Computed values

compound & symmetry & theory & remark & Debye temperature from elastic wave velocities [K] \\
\hline
ordered ScTe$_{0.25}$Se$_{0.75}$ & Pm$\bar{3}$m & PET-OMat-S (machine-learned potential) & - & 273.9 \\
SrHBr2 & Pm & PET-OMAD-S+D3(BJ) (machine-learned potential) & - & 195.5 \\
BaPdP & P$\bar{6}$m2 & DFT-PBEsol & - & 242.8 \\
Sc$_{6}$TeS$_{4}$ & C2/m & DFT-r2SCAN & - & 437.9 \\
TiVO$_{4}$ & C2/m & DFT-PBEsol & - & 594.1 \\
ordered Mo$_{0.75}$W$_{0.25}$ & Fm$\bar{3}$m & DFT-PBEsol & - & 429.5 \\
B$_{4}$PAs$_{2}$Sb & Cm & PET-MAD-S 1.6 (machine-learned potential) & - & 645.7 \\
RbCdInI$_{5}$Br & P1 & DFT-r2SCAN & - & 97.85 \\
RbCrSe$_{2}$ & R$\bar{3}$m & DFT-PBEsol & - & 272.9 \\
Sc2PtSn & P21/m & DFT-PBEsol & - & 286.3 \\
Mo2RhCo & Pmmm & DFT-r2SCAN & - & 486.1 \\
Ca2IrGaO6 & C2/m & MACE-MPA-0 (machine-learned potential) & - & 397.1 \\
In$_{2}$SbTe & P4/mmm & DFT-PBEsol & - & 201.2 \\
ordered MgSe$_{0.8}$Te$_{0.2}$ & I$\bar{4}$m2 & DFT-PBEsol & - & 225.4 \\
Ag$_{2}$GeSSe$_{2}$ & Cmc2$_{1}$ & DFT-PBEsol & - & 190.5 \\
Ga2AlAs3 & C2 & PET-OMAD-S+D3(BJ) (machine-learned potential) & - & 326.2 \\
W$_{2}$S$_{5}$O & I4/mmm & PET-OMAD-S (machine-learned potential) & - & 342.1 \\
Ba4Sr3Ca2 & C2/m & DFT-PBEsol & - & 125.1 \\
NiNbO$_{4}$ & I4$_{1}$md & DFT-r2SCAN & - & 602.8 \\
MoWCo3Pt4 & Cm & DFT-r2SCAN & doubtful & 367.5 \\
KMnCl$_{3}$ & P2$_{1}$/m & DFT-PBEsol & not the ground state & 164.4 \\
BaAuSbTe$_{3}$ & P2$_{1}$/m & DFT-PBEsol & - & 165.4 \\
MoCo$_{2}$Al & Fm$\bar{3}$m & DFT-PBEsol & - & 445.3 \\
W$_{2}$Ga$_{2}$Al$_{7}$ & C2/m & DFT-PBEsol & - & 358.1 \\
Ge2Sb3O10 & C2/m & SevenNet-l3i5 (machine-learned potential) & - & 429.3 \\
Sn$_{2}$Ge$_{3}$C & Cm & DFT-r2SCAN & - & 325.6 \\
La3Pt3InGa2 & Amm2 & MACE-MPA-0 (machine-learned potential) & - & 219.8 \\
Ag$_{2}$Al$_{2}$Se$_{3}$S & C2 & DFT-r2SCAN & - & 228.7 \\
In$_{2}$GaSb$_{3}$ & Imm2 & DFT-PBEsol & - & 210.5 \\
Pt$_{8}$Zn$_{3}$ & C2/m & PET-OMAD-S (machine-learned potential) & - & 238.8 \\
MgCd$_{2}$CuO$_{4}$ & Cmmm & SevenNet-0 (machine-learned potential) & - & 385.9 \\
Cs$_{4}$IrS$_{4}$ & C2/m & SevenNet-0 (machine-learned potential) & not the ground state; doubtful: it relaxed to a cell whose proportions differ from the given one's by over 8% & 118.1 \\